First-principles data

| Compound | Space group | System | Theory | Nearest-neighbor Ni-Se distance (charge state +1) [Å] | Ni off-site displacement, q = +1 [Å] | Nearest-neighbor Ni-Se distance (charge state 0) [Å] | Ni off-site displacement, q = 0 [Å] | Nearest-neighbor Ni-Se distance (charge state -1) [Å] | Ni off-site displacement, q = -1 [Å] |
|---|---|---|---|---|---|---|---|---|---|
| ordered Mg0.25Zn0.75Se | #215 | substitutional Ni on the Zn site, an ordered alloy | DFT (r2SCAN) | 2.37 | 0.01 | 2.41 | 0.13 | 2.41 | 0.01 |